{"formula": "La3Pt2P4", "sg": "C2/m", "xc": "DFT (r2SCAN)", "average imaginary part of the interband relative permittivity (800–2500 nm)": 25}
{"formula": "Ca₂MgAu₃", "sg": "P3̄m1", "xc": "DFT (r2SCAN)", "average imaginary part of the interband relative permittivity (800–2500 nm)": 38}
{"formula": "Pt₂AgZn₃", "sg": "P4/mmm", "xc": "DFT (r2SCAN)", "average imaginary part of the interband relative permittivity (800–2500 nm)": 26}
{"formula": "CaNi₂P₄", "sg": "I4/mmm", "xc": "DFT (r2SCAN)", "average imaginary part of the interband relative permittivity (800–2500 nm)": 18}
{"formula": "SrGa₃Sn", "sg": "Imm2", "xc": "DFT (r2SCAN)", "average imaginary part of the interband relative permittivity (800–2500 nm)": 21}
{"formula": "Rh4PdPt2", "sg": "R-3m", "xc": "DFT (r2SCAN)", "average imaginary part of the interband relative permittivity (800–2500 nm)": 78}
{"formula": "Pt₂InSi₂", "sg": "C2/m", "xc": "DFT (r2SCAN)", "average imaginary part of the interband relative permittivity (800–2500 nm)": 18}
{"formula": "Sr₂BiSe₄", "sg": "Pbam", "xc": "r²SCAN+rVV10", "average imaginary part of the interband relative permittivity (800–2500 nm)": 8.2}
{"formula": "WPt₂Cu", "sg": "P4/mmm", "xc": "DFT (r2SCAN)", "average imaginary part of the interband relative permittivity (800–2500 nm)": 43}
{"formula": "Zr₃Ni₃Ga₈", "sg": "C2/m", "xc": "DFT (r2SCAN)", "average imaginary part of the interband relative permittivity (800–2500 nm)": 39}
{"formula": "Nb₃GeB", "sg": "Cmcm", "xc": "DFT (r2SCAN)", "average imaginary part of the interband relative permittivity (800–2500 nm)": 40}
{"formula": "Zr₄AuGeC₂", "sg": "P6̄m2", "xc": "DFT (r2SCAN)", "average imaginary part of the interband relative permittivity (800–2500 nm)": 39}
{"formula": "ScNb2C2", "sg": "C2/c", "xc": "DFT (r2SCAN)", "average imaginary part of the interband relative permittivity (800–2500 nm)": 37}
{"formula": "TiZn", "sg": "P4/mmm", "xc": "DFT (r2SCAN)", "average imaginary part of the interband relative permittivity (800–2500 nm)": 22}
{"formula": "SrPt₅As₂", "sg": "Immm", "xc": "DFT (r2SCAN)", "average imaginary part of the interband relative permittivity (800–2500 nm)": 33}
{"formula": "CoRuIr", "sg": "Imm2", "xc": "DFT (r2SCAN)", "average imaginary part of the interband relative permittivity (800–2500 nm)": 73}
{"formula": "Y6PdTe5", "sg": "C2/m", "xc": "r²SCAN+rVV10", "average imaginary part of the interband relative permittivity (800–2500 nm)": 21}
{"formula": "V₃Cr₂Rh", "sg": "P4/mmm", "xc": "DFT (r2SCAN)", "average imaginary part of the interband relative permittivity (800–2500 nm)": 42}
{"formula": "CaZn4Ge3", "sg": "P4/mmm", "xc": "DFT (r2SCAN)", "average imaginary part of the interband relative permittivity (800–2500 nm)": 22}
{"formula": "Ti₂MoCo", "sg": "P4/mmm", "xc": "DFT (r2SCAN)", "average imaginary part of the interband relative permittivity (800–2500 nm)": 36}
{"formula": "La₂Ni₃AuSi₄", "sg": "P4̄m2", "xc": "DFT (r2SCAN)", "average imaginary part of the interband relative permittivity (800–2500 nm)": 26}
{"formula": "Mg4PdAu5", "sg": "C2/m", "xc": "DFT (r2SCAN)", "average imaginary part of the interband relative permittivity (800–2500 nm)": 45}
{"formula": "MoZn₁₃", "sg": "C2/m", "xc": "DFT (r2SCAN)", "average imaginary part of the interband relative permittivity (800–2500 nm)": 41}
{"formula": "V₅Re₄", "sg": "I4/mmm", "xc": "DFT (r2SCAN)", "average imaginary part of the interband relative permittivity (800–2500 nm)": 38}
{"formula": "DyIrGe₂", "sg": "Immm", "xc": "DFT (r2SCAN)", "average imaginary part of the interband relative permittivity (800–2500 nm)": 24}
{"formula": "GdZnTl", "sg": "P6₃/mmc", "xc": "DFT (r2SCAN)", "average imaginary part of the interband relative permittivity (800–2500 nm)": 26}
{"formula": "PtIrSe₄", "sg": "P2/m", "xc": "r²SCAN+rVV10", "average imaginary part of the interband relative permittivity (800–2500 nm)": 21}
{"formula": "Ru₃Ir", "sg": "P6₃/mmc", "xc": "DFT (r2SCAN)", "average imaginary part of the interband relative permittivity (800–2500 nm)": 38}
{"formula": "Hf3NiRu2GaAl2", "sg": "Amm2", "xc": "DFT (r2SCAN)", "average imaginary part of the interband relative permittivity (800–2500 nm)": 35}
{"formula": "NbCr₃Ga₂C₂", "sg": "P3m1", "xc": "DFT (r2SCAN)", "average imaginary part of the interband relative permittivity (800–2500 nm)": 36}
{"formula": "La₆FeNiIn₂", "sg": "I4mm", "xc": "DFT (r2SCAN)", "average imaginary part of the interband relative permittivity (800–2500 nm)": 34}
{"formula": "Ba₂SrCaPt", "sg": "P4/mmm", "xc": "DFT (r2SCAN)", "average imaginary part of the interband relative permittivity (800–2500 nm)": 25}